compound  space group  case  method  result
Zn3Re4Si5O6N10  Pm  -  PBEsol  density 8.07 g cm⁻³; E_compound − E_competing phases 110 meV atom⁻¹
K₂NiO₂ (110) surface  I4/mmm  on: anion  r2SCAN+U  H adsorption energy at an anion site -0.38 eV
La₂Ti₂Si₂O₁₁  C2/m  -  r2SCAN  atomic volume 12.6 A^3/atom
Ba₂₆MgO₂₇  Fm3̄m  -  r2SCAN0  density 6.01 g cm⁻³; E_compound − E_competing phases 49 meV atom⁻¹